Calculated properties

Within r²SCAN+rVV10, the cesium copper fluoride CsCuF3 [I4/mcm, No. 140] is found to have a maximum local magnetic moment of 0.71 Bohr magnetons, a magnetic polarization J of 0.00 T and an energy change from FM to the most stable non-FM ordering of -72 meV per magnetic atom.

Within DFT (r2SCAN), rubidium hexafluorozirconate [P-3m1, No. 164] is found to have a theoretical minimum direct band gap of 7.61 eV.

the potassium copper oxide K2CuO2 [Ibam, No. 72] was studied in DFT (r2SCAN), where its maximum local magnetic moment equals 0.59 Bohr magnetons, its magnetic polarization J equals 0.00 T and its energy change from FM to the most stable non-FM ordering equals -13 meV per magnetic atom.

the nickel beryllium boride Ni3Be8B [R3m, No. 160] was studied in DFT (r2SCAN), where its calculated density equals 4.54 g/cm3, its signed distance to the hull of all other phases (positive above) equals 7 meV/atom, its cohesive energy E_c equals 4.49 eV per atom and its density of states at the Fermi level equals 0.24 per eV per atom.